{"compound": "CaMgRh₂Ge₂", "space_group": "P-3m1", "method": "PET-OMat-S (machine-learned potential)", "elastic tensor component C44 [GPa]": 37.81, "ν (Hill average)": 0.266, "longitudinal acoustic velocity (polycrystalline average) [km s⁻¹]": 4.743, "transverse elastic wave velocity in the polycrystal [km s⁻¹]": 2.679, "Debye temperature derived from elastic moduli [K]": 335.5}
{"compound": "ZrPt₆Al", "space_group": "P4/mmm", "method": "MACE-MPA-0 (machine-learned potential)", "elastic tensor component C44 [GPa]": 109.0, "ν (Hill average)": 0.335, "longitudinal acoustic velocity (polycrystalline average) [km s⁻¹]": 4.562, "transverse elastic wave velocity in the polycrystal [km s⁻¹]": 2.272, "Debye temperature derived from elastic moduli [K]": 302.2}
{"compound": "ScBiSbInO₆", "space_group": "R3", "method": "MACE-MPA-0 (machine-learned potential)", "elastic tensor component C44 [GPa]": 25.27, "Γ-point frequency of the computational cell's topmost phonon branch [cm-1]": 627.2, "ν (Hill average)": 0.249, "longitudinal acoustic velocity (polycrystalline average) [km s⁻¹]": 3.967, "transverse elastic wave velocity in the polycrystal [km s⁻¹]": 2.294, "Debye temperature derived from elastic moduli [K]": 306.0}
{"compound": "Cd₆S₃Se₂Te", "space_group": "R3m", "method": "PET-OMat-S (machine-learned potential)", "elastic tensor component C44 [GPa]": 12.90, "ν (Hill average)": 0.349, "longitudinal acoustic velocity (polycrystalline average) [km s⁻¹]": 3.628, "transverse elastic wave velocity in the polycrystal [km s⁻¹]": 1.748, "Debye temperature derived from elastic moduli [K]": 190.5}
{"compound": "BaGeTeO₆", "space_group": "P-6c2", "method": "SevenNet-l3i5 (machine-learned potential)", "elastic tensor component C44 [GPa]": 29.61, "ν (Hill average)": 0.299, "longitudinal acoustic velocity (polycrystalline average) [km s⁻¹]": 5.265, "transverse elastic wave velocity in the polycrystal [km s⁻¹]": 2.818, "Debye temperature derived from elastic moduli [K]": 378.0}
{"compound": "NaMgRhH₆", "space_group": "F-43m", "method": "GGA-PBEsol", "elastic tensor component C44 [GPa]": 34.44, "ν (Hill average)": 0.232, "longitudinal acoustic velocity (polycrystalline average) [km s⁻¹]": 5.450, "transverse elastic wave velocity in the polycrystal [km s⁻¹]": 3.219, "Debye temperature derived from elastic moduli [K]": 518.1}
{"compound": "Pb₃CdSTe₃", "space_group": "R3m", "method": "PET-OMAD-S (machine-learned potential)", "elastic tensor component C44 [GPa]": 27.37, "ν (Hill average)": 0.318, "longitudinal acoustic velocity (polycrystalline average) [km s⁻¹]": 2.978, "transverse elastic wave velocity in the polycrystal [km s⁻¹]": 1.538, "Debye temperature derived from elastic moduli [K]": 165.5}
{"compound": "TiMoAlN", "space_group": "P-6m2", "method": "PET-MAD-S 1.6 (machine-learned potential)", "elastic tensor component C44 [GPa]": 110.5, "ν (Hill average)": 0.265, "longitudinal acoustic velocity (polycrystalline average) [km s⁻¹]": 7.106, "transverse elastic wave velocity in the polycrystal [km s⁻¹]": 4.016, "Debye temperature derived from elastic moduli [K]": 564.7}
{"compound": "ZrSi", "space_group": "Fm-3m", "method": "GGA-PBEsol", "elastic tensor component C44 [GPa]": 21.50, "ν (Hill average)": 0.325, "longitudinal acoustic velocity (polycrystalline average) [km s⁻¹]": 5.974, "transverse elastic wave velocity in the polycrystal [km s⁻¹]": 3.042, "Debye temperature derived from elastic moduli [K]": 379.9}
{"compound": "Zr₂PdCu₃In₂", "space_group": "P-4m2", "method": "MACE-MPA-0 (machine-learned potential)", "elastic tensor component C44 [GPa]": 75.52, "ν (Hill average)": 0.314, "longitudinal acoustic velocity (polycrystalline average) [km s⁻¹]": 4.724, "transverse elastic wave velocity in the polycrystal [km s⁻¹]": 2.458, "Debye temperature derived from elastic moduli [K]": 317.5}
{"compound": "Ga₄In₂As₅Sb", "space_group": "P3m1", "method": "GGA-PBEsol", "elastic tensor component C44 [GPa]": 24.26, "ν (Hill average)": 0.285, "Vickers hardness predicted by an empirical model [GPa]": 4.436, "longitudinal acoustic velocity (polycrystalline average) [km s⁻¹]": 4.226, "transverse elastic wave velocity in the polycrystal [km s⁻¹]": 2.318, "Debye temperature derived from elastic moduli [K]": 261.6}
{"compound": "Sr₂SH₂", "space_group": "P-3m1", "method": "PET-OMAD-S (machine-learned potential)", "elastic tensor component C44 [GPa]": 28.56, "ν (Hill average)": 0.231, "longitudinal acoustic velocity (polycrystalline average) [km s⁻¹]": 4.726, "transverse elastic wave velocity in the polycrystal [km s⁻¹]": 2.794, "Debye temperature derived from elastic moduli [K]": 337.4}
{"compound": "Pt₃Cd₂", "space_group": "P-3m1", "method": "PET-MAD-S 1.6 (machine-learned potential)", "elastic tensor component C44 [GPa]": 48.50, "ν (Hill average)": 0.365, "longitudinal acoustic velocity (polycrystalline average) [km s⁻¹]": 3.689, "transverse elastic wave velocity in the polycrystal [km s⁻¹]": 1.701, "Debye temperature derived from elastic moduli [K]": 222.7}
{"compound": "Cs₂TeN₂", "space_group": "R-3m", "method": "MACE-MPA-0 (machine-learned potential)", "elastic tensor component C44 [GPa]": 4.71, "ν (Hill average)": 0.373, "longitudinal acoustic velocity (polycrystalline average) [km s⁻¹]": 2.456, "transverse elastic wave velocity in the polycrystal [km s⁻¹]": 1.106, "Debye temperature derived from elastic moduli [K]": 114.1}
{"compound": "YInCO", "space_group": "R-3m", "method": "MACE-MPA-0 (machine-learned potential)", "elastic tensor component C44 [GPa]": 39.82, "ν (Hill average)": 0.309, "longitudinal acoustic velocity (polycrystalline average) [km s⁻¹]": 5.778, "transverse elastic wave velocity in the polycrystal [km s⁻¹]": 3.036, "Debye temperature derived from elastic moduli [K]": 398.2}
{"compound": "Ta₂RuAl₃", "space_group": "R-3m", "method": "PET-OMAD-S (machine-learned potential)", "elastic tensor component C44 [GPa]": 107.5, "ν (Hill average)": 0.274, "longitudinal acoustic velocity (polycrystalline average) [km s⁻¹]": 5.507, "transverse elastic wave velocity in the polycrystal [km s⁻¹]": 3.075, "Debye temperature derived from elastic moduli [K]": 412.3}